DFT results

YNiP [I4$_1$md, #109] by r²SCAN -> volume per atom 16.8 Å^3/atom
Be$_9$Te$_6$Se$_2$Br$_2$ [P$\bar{4}$m2, #115] by G0W0@r2SCAN -> quasi-particle gap from single-shot GW 3.31 eV
MgB$_2$H$_2$F$_6$ [R$\bar{3}$, #148] by r²SCAN -> net spin moment 0.00 μB per atom
Hf$_2$CuCd [P4mm, #99] by r²SCAN -> heat of formation -0.13 eV atom⁻¹
Pb$_3$ZnSi$_5$O$_{14}$ [P321, #150] by r²SCAN -> heat of formation -2.42 eV atom⁻¹
tantalum oxynitride (TaON) [R$\bar{3}$m, #166], (01$\bar{1}$2) surface by r2SCAN+D4 -> VBM depth below vacuum 6.51 eV
CaThSi$_3$ [Cmmm, #65] by r2SCAN+rVV10 -> volume per atom 23.1 Å^3/atom
ordered Li$_2$Hg$_{0.25}$Cd$_{0.75}$Cl$_4$ [Pm, #6] by r2SCAN+rVV10 -> heat of formation -1.72 eV atom⁻¹
Hg$_2$CrO$_5$ [P2$_1$/m, #11] by r2SCAN+U -> density 7.00 g/cc, formation energy with respect to competing phases 104 meV atom⁻¹
La$_2$SbO$_2$ [I4/mmm, #139] by r2SCAN+rVV10 -> volume per atom 22.8 Å^3/atom
NC–Si–O–Si–F surface dimer by r2SCAN ΔSCF with a full core hole -> N 1s CLS -1.12 eV, Si 2p chemical shift for the right-hand atom 1.65 eV
Ti2Sn [P63/mmc] by r²SCAN -> density 6.52 g/cc, formation energy with respect to competing phases 14 meV atom⁻¹, E$_{coh}$ 4.58 eV atom⁻¹, N(E$_F$) 0.26 per eV per atom
hexagonal lanthanum bromide, interstitial H atom (H$_\text{i}$) by the study of a defect in HSE06 (on r2SCAN+rVV10's structures) -> H$_i$ donor depth below the CBM, calculated with the HSE06 hybrid functional 1.72 eV, HSE06 defect acceptor level above the VBM 2.94 eV, deepest defect transition level measured from the nearer of the VBM and CBM (HSE06) 1.72 eV
Eu$_2$BeSiF$_2$ [R3m, #160] by r²SCAN -> density 5.85 g/cc, E$_{coh}$ 4.65 eV atom⁻¹, N(E$_F$) 0.342 per eV per atom
indium arsenate (InAsO$_4$) [P2$_1$/c, #14] by r2SCAN+rVV10 -> net spin moment 0.00 μB per atom
ThAl$_3$ [P6$_3$/mmc, #194], interstitial H atom (H$_\text{i}$) by r²SCAN -> binding energy of a single interstitial H atom -0.19 eV, volume change on inserting one H atom 0.5 Å^3, net spin moment change of the simulation cell after inserting one hydrogen atom 0.00 Bohr magnetons